- Sr2Ag2O3 (Cc, #9): r²SCAN E_f -1.68 eV atom⁻¹
- Ta3V (P21/m, #11), no spin: r²SCAN mass density 14.37 g/cm³, energy of cohesion 7.16 eV atom⁻¹, density of states at the Fermi energy 0.77 per eV per atom
- Cr2Nb3WO12 (I41md, #109): r²SCAN+U E_f -2.64 eV atom⁻¹
- CaIn2Te4 (P4/nbm, #125): HSE06 computed energy band gap 1.14 eV
- Pt2Ge3 (P63/mmc): PET-MAD, harmonic, on a structure that the potential relaxed and DFT didn't lowest Γ-point optical phonon frequency from a machine-learned potential (negative if imaginary) 22 cm^-1, ML-potential frequency of the top Gamma-point phonon excluding the LO shift 206 cm^-1, minimum phonon frequency over cell-doubling q-points with a machine-learned interatomic potential (negative values denote imaginary frequencies) 15 cm^-1, wavenumber of the largest imaginary mode from a machine-learned force field (written as negative, 0 if absent) 0 cm^-1, highest phonon wavenumber calculated with a machine-learning force field 229 cm^-1, average vibrational frequency calculated with a machine-learned force field 133 cm^-1
- Zn3O2Te (Pm, #6): r²SCAN+rVV10 V/N 17.7 Å³/atom
- Sc2SnSe5 (Cm, #8): r²SCAN+rVV10 E_f -1.26 eV atom⁻¹
- YHf3N5 (Cmcm, #63): r²SCAN E_f -1.96 eV atom⁻¹
- Ru2VO4F2 (Cmmm, #65): r²SCAN+U (remark: the magnetic order is undecided) net magnetization 0.27 μ_B/atom
- Y2PtO5 (C2/m): r²SCAN E_f -2.71 eV atom⁻¹
- MgCoCuZn2As3 (R3m, #160): r²SCAN+rVV10 V/N 17.2 Å³/atom
- NaCdBi (Pnma, #62): r²SCAN+rVV10 incompressibility 32 GPa
- CoNi6Ga (P-6m2, #187): PBEsol net magnetization 0.52 μ_B/atom
- Ti5Cu8Zn3 (Pm-3m, #221): r²SCAN mass density 7.27 g/cm³, formation energy with respect to competing phases 54 meV atom⁻¹, energy of cohesion 3.81 eV atom⁻¹, density of states at the Fermi energy 0.62 per eV per atom
- Y2Co3Ru (R-3m, #166), no spin: r²SCAN incompressibility 153 GPa
- Be2PdBr6 (C2/m, #12): optB86b-vdW Debye average elastic wave velocity (vm) 1.29 km s⁻¹, highest acoustic velocity v_max over all propagation directions 3.47 km s⁻¹, slowest speed of sound in any crystal direction 0.80 km s⁻¹, acoustic impedance Z (polycrystal) 9.2 MRayl, κ_min (Cahill, 300 K) 0.29 W/(m K)